DFT results

* a-Ta₂O₅ slab with 4.7 surface OH per nm², reaction MoCl5 → MoCl4* + Cl* at a full inhibitor layer of ethanol (bound by EtOH + OH* → C2H5O* + H2O; 4.7 per nm²), 1.27 nm² cell, gas at 10 Pa: transition-state theory on rev-vdW-DF2//r2SCAN+rVV10 (remark: not checked against measurements; an unconfirmed saddle; one patch of a glass that a learned potential made; the slab has a lower form; with estimated vibrations) base-10 logarithm of the unimolecular rate constant from the adsorbed state in s⁻¹ at 400 °C 8.8
* a-HfO₂ slab with 6.7 surface OH per nm², reaction Hf(NMe2)4 → HfC8H24N4(H)* (in which the surface's O-H bond parts, with what it took from the surface in brackets; Hf(NMe2)4 = tetrakis(dimethylamido)hafnium) at a full inhibitor layer of pyrrole (bound by pyrrole + OH* → C4H4N* + H2O; 3.3 per nm²), less one molecule per cell,, 1.19 nm² cell, gas at 10 Pa: transition-state theory on HSE06-D3(BJ)//r2SCAN+rVV10 (remark: not checked against measurements; from a constrained structure, not a true saddle; one patch of a glass that a learned potential made; with estimated vibrations) base-10 logarithm of the unimolecular rate constant from the adsorbed state in s⁻¹ at 250 °C 12.3
* bare Mo(110) slab, reaction Mo(CO)6 → Mo(CO)6* (between the inhibitors) at a full inhibitor layer of pyridine (bound by pyridine → C5H4N* + ½ H2; 4.6 per nm²), less one molecule per cell,, 1.54 nm² cell, gas at 10 Pa: transition-state theory on optB88-vdW//r2SCAN+rVV10 (remark: not checked against measurements; from a constrained structure, not a true saddle; the top may be a constrained point on the way into the layer; with estimated vibrations) base-10 logarithm of the unimolecular rate constant from the adsorbed state in s⁻¹ at 250 °C 8.3
* amorphous Si3N4 with 4.3 NH2 and 4.3 NH per nm², reaction RuO4 → RuO4* (in which the surface's Si-N bond parts) at a full inhibitor layer of acetic acid (bound by AcOH + NH2* → C2H3O2* + NH3; 4.3 per nm²), 1.16 nm² cell, gas at 10 Pa: transition-state theory on optB88-vdW//r2SCAN+rVV10 (remark: not checked against measurements; from a constrained structure, not a true saddle; its edge-sharing tetrahedra may be unusually reactive; its electronic state is in doubt; one patch of a glass that a learned potential made; the slab has a lower form; with estimated vibrations) base-10 logarithm of the unimolecular rate constant from the adsorbed state in s⁻¹ at 250 °C -29.4
* OH-terminated a-WO₃ (4.1 OH/nm²) as a model for tungsten native oxide, reaction [C4H12NSi]H* + MoCl5 → [C4H12NSi]MoCl4* + HCl at a full inhibitor layer of bis(dimethylamino)dimethylsilane (bound by SiMe2(NMe2)2 + 2 H* → SiC4H13N* + C2H7N; 2.0 per nm²), less one molecule per cell,, 1.46 nm² cell, gas at 10 Pa: transition-state theory on rev-vdW-DF2//r2SCAN+rVV10 (remark: not checked against measurements; from a constrained structure, not a true saddle; one patch of a glass that a learned potential made; with estimated vibrations) base-10 logarithm of the unimolecular rate constant from the adsorbed state in s⁻¹ at 400 °C -12.7
* pristine TiN(100), reaction SiH3(nBu) → C4H11Si* + H* (by C-H scission, with the H going to the surface's N; SiH3(nBu) = butylsilane), 1.16 nm² cell, gas at 10 Pa: transition-state theory on rev-vdW-DF2//r2SCAN+rVV10 (remark: this method missed its lab check on sticking probabilities; with estimated vibrations) base-10 logarithm of the unimolecular rate constant from the adsorbed state in s⁻¹ at 250 °C 1.9
* bare W(110) slab, reaction HfCp(NMe2)3 → C11H22HfN3* + H* (by C-H scission; HfCp(NMe2)3 = (cyclopentadienyl)tris(dimethylamido)hafnium) at a full inhibitor layer of pyrrole (bound by pyrrole → C4H4N* + ½ H2; 4.7 per nm²), 1.48 nm² cell, gas at 10 Pa: transition-state theory on rev-vdW-DF2//r2SCAN+rVV10 (remark: not checked against measurements; with estimated vibrations) base-10 logarithm of the unimolecular rate constant from the adsorbed state in s⁻¹ at 250 °C -8.2
* a-Al₂O₃ slab with 7.2 surface OH per nm², reaction APTES → C9H22NO3Si* + H* (by N-H scission; APTES = (3-aminopropyl)triethoxysilane), 1.11 nm² cell, gas at 10 Pa: transition-state theory on ωB97M-V//r2SCAN+rVV10 (remark: r2SCAN+rVV10 missed its lab check on sticking probabilities; crowded by its periodic images; one patch of a glass that a learned potential made; the slab has a lower form; with estimated vibrations) base-10 logarithm of the unimolecular rate constant from the adsorbed state in s⁻¹ at 250 °C -2.9
* bare Cu(111), reaction [C4H9S]* + RuCp2 → C5H5* + [C4H9S]Ru(C5H5) (RuCp2 = bis(cyclopentadienyl)ruthenium) at a full inhibitor layer of butanethiol (bound by BuSH → C4H9S* + ½ H2; 6.1 per nm²), less one molecule per cell,, 1.48 nm² cell, gas at 10 Pa: transition-state theory on optB88-vdW//r2SCAN+rVV10 (remark: not checked against measurements; from a constrained structure, not a true saddle; the products lie above the transition state; the top may be a constrained point on the way into the layer; with estimated vibrations) base-10 logarithm of the unimolecular rate constant from the adsorbed state in s⁻¹ at 250 °C -9.8
* a-TiO₂ slab with 4.1 surface OH per nm², reaction Ru(tmm)(CO)3 → Ru(tmm)(CO)2* + CO (Ru(tmm)(CO)3 = tricarbonyl(trimethylenemethane)ruthenium) at a full inhibitor layer of (dimethylamino)trimethylsilane (bound by SiMe3(NMe2) + H* → SiC3H9* + C2H7N; 3.4 per nm²), less one molecule per cell,, 1.46 nm² cell, gas at 10 Pa: transition-state theory on optB88-vdW//r2SCAN+rVV10 (remark: not checked against measurements; one patch of a glass that a learned potential made; with estimated vibrations) base-10 logarithm of the unimolecular rate constant from the adsorbed state in s⁻¹ at 250 °C -2.6
* bare Ru(0001) slab, reaction [C4H7O2]* + Hf(NMe2)4 → NMe2* + [C4H7O2]Hf(NMe2)3* (Hf(NMe2)4 = tetrakis(dimethylamido)hafnium) at a full inhibitor layer of butanoic acid (bound by nPrCOOH → C4H7O2* + ½ H2; 6.3 per nm²), less one molecule per cell,, 1.57 nm² cell, gas at 10 Pa: transition-state theory on rev-vdW-DF2//r2SCAN+rVV10 (remark: not checked against measurements; from a constrained structure, not a true saddle; with estimated vibrations) base-10 logarithm of the unimolecular rate constant from the adsorbed state in s⁻¹ at 250 °C -50.6
* a-SiO₂ slab with 4.1 surface OH per nm², reaction O-H* + Ru(EtCp)2 → O-Ru(EtCp)* + EtCpH (Ru(EtCp)2 = bis(ethylcyclopentadienyl)ruthenium) at a full inhibitor layer of (diethylamino)trimethylsilane (bound by SiMe3(NEt2) + H* → SiC3H9* + C4H11N; 2.8 per nm²), 1.45 nm² cell, gas at 10 Pa: transition-state theory on optB88-vdW//r2SCAN+rVV10 (remark: not checked against measurements; from a constrained structure, not a true saddle; one patch of a glass that a learned potential made; the slab has a lower form; with estimated vibrations) base-10 logarithm of the unimolecular rate constant from the adsorbed state in s⁻¹ at 250 °C -41.4
* H-terminated Si(100)-(2×1), one H per surface dimer atom, reaction Si-H* + Mo(C6H6)2 → Si-Mo(C6H6)(C6H6·H)*, 1.18 nm² cell, gas at 10 Pa: transition-state theory on optB88-vdW//r2SCAN+rVV10 (remark: r2SCAN+rVV10 missed its lab check on sticking probabilities; a lower path may exist; with estimated vibrations) base-10 logarithm of the unimolecular rate constant from the adsorbed state in s⁻¹ at 250 °C -6.8
* native oxide of molybdenum, modeled as amorphous MoO₃ with 4.1 OH per nm², reaction O-H* + MoO2(acac)2 → O-MoO(OH)(acac)2* (MoO2(acac)2 = bis(acetylacetonato)dioxomolybdenum), 1.46 nm² cell, gas at 10 Pa: transition-state theory on HSE06-D3(BJ)//r2SCAN+rVV10 (remark: r2SCAN+rVV10 missed its lab check on sticking probabilities; an upper limit; from a constrained structure, not a true saddle; one patch of a glass that a learned potential made; with estimated vibrations) base-10 logarithm of the unimolecular rate constant from the adsorbed state in s⁻¹ at 250 °C 2.3
* Cu2O(100) with 5.6 bridging OH per nm² (a model of copper's native oxide), reaction O-H* + Ru(tmm)(CO)3 → O-Ru(CO)3(tmm·H)* (Ru(tmm)(CO)3 = tricarbonyl(trimethylenemethane)ruthenium) at a full inhibitor layer of aniline (bound by aniline + OH* → C6H6N* + H2O; 4.2 per nm²), less one molecule per cell,, 1.43 nm² cell, gas at 10 Pa: transition-state theory on rev-vdW-DF2//r2SCAN+rVV10 (remark: not checked against measurements; from a constrained structure, not a true saddle; with estimated vibrations) base-10 logarithm of the unimolecular rate constant from the adsorbed state in s⁻¹ at 250 °C -5.4
* AlN(0001), with NH2 on three in four of the top Al atoms and NH3 on the rest, carrying the product of Ru(tmm)(CO)3 → Ru(tmm)(CO)2* + CO, reaction Ru(tmm)(CO)2* + H2 → Ru(tmm)(CO)(H2)* + CO, 1.00 nm² cell, gas at 10 Pa: transition-state theory on ωB97M-V//r2SCAN+rVV10 (remark: not checked against measurements; the adsorbed and transition states count from slightly different forms of the surface; the polar slab has an unscreened field; the precursor's own reaction is doubtful; the reference surface relaxed to a lower form; with estimated vibrations) base-10 logarithm of the unimolecular rate constant from the adsorbed state in s⁻¹ at 250 °C -10.4
* hydroxylated m-ZrO₂(1̄11) with 4.5 bridging OH/nm², reaction O-H* + Ru(EtCp)2 → O-Ru(EtCp)* + EtCpH (Ru(EtCp)2 = bis(ethylcyclopentadienyl)ruthenium) at a full inhibitor layer of butanal (bound by butanal + H* → C4H9O*; 3.0 per nm²), 1.33 nm² cell, gas at 10 Pa: transition-state theory on HSE06-D3(BJ)//r2SCAN+rVV10 (remark: not checked against measurements; from a constrained structure, not a true saddle; with estimated vibrations) base-10 logarithm of the unimolecular rate constant from the adsorbed state in s⁻¹ at 250 °C -26.7
* bare Co(0001) slab, reaction MoO2Cl2 → MoOCl2* + O*, 0.84 nm² cell, gas at 10 Pa: transition-state theory on optB88-vdW//r2SCAN+rVV10 (remark: r2SCAN+rVV10 missed its lab check on sticking probabilities; with estimated vibrations) base-10 logarithm of the unimolecular rate constant from the adsorbed state in s⁻¹ at 250 °C 5.8